{"formula": "TlMoF4", "sg": "C2/c, monoclinic", "xc": "r2SCAN+U shifted to the HSE06 gap", "principal refractive index at 589 nm (36° from a)": 1.80, "refractive index along the b axis at 589 nm": 1.82, "refractive index at 589 nm at 18° to the c axis": 1.85}
{"formula": "ilmenite AgSbO3", "xc": "r2SCAN meta-GGA", "remark": "elastically unstable", "crystallographic density Dx [g/cm3]": 6.67}
{"formula": "SrLaMnSnO6", "sg": "P1, triclinic", "xc": "r2SCAN+U", "Sn 5s PDOS per atom integrated over occupied states": 0.6, "normalized first moment of the occupied Sn 5s projected density of states about the VBM [eV]": -7.70, "Sn 5p PDOS per atom integrated over occupied states": 0.9, "normalized first moment of the occupied Sn 5p projected density of states about the VBM [eV]": -5.04, "O 2p PDOS per atom integrated over occupied states": 5.1, "normalized first moment of the occupied O 2p projected density of states about the VBM [eV]": -3.18}
{"formula": "Ca3Ni4B4N3", "sg": "I4/mmm, tetragonal", "xc": "r2SCAN meta-GGA", "Drude plasma energy ħΩ_p [eV]": 3.18, "r.m.s. Fermi speed [×10⁵ m/s]": 3.49, "bulk resistivity × electron mean free path [×10⁻¹⁶ Ω m²]": 18.9, "smallest intraband plasma frequency [eV]": 1.54, "maximum Drude plasma frequency [eV]": 3.74, "resistivity × MFP along the best axis [×10⁻¹⁶ Ω m²]": 14.1}